First-principles data

molybdenum hemicarbide in P-31m, trigonal was studied in PBEsol, where its V/N equals 12.2 A^3/atom.

Within PET-MAD-S 1.6+D3(BJ) (machine-learned potential), Ba4PoTe3 in Pm-3m, cubic is found to have a V/N of 43.4 A^3/atom.